DFT results

When Bi3ScO6 in R-3 is calculated with DFT (PBEsol), the onset of the high-absorption region (α ≥ 10/μm) is 2.893 eV, the reflectance at 589 nm is 23.47 %, the refractive index n (λ = 589 nm) is 2.880, the imaginary part of the refractive index at 589 nm is 0.000, the refractive index n (λ = 193 nm) is 2.042 and the imaginary part of the refractive index at 193 nm is 1.879.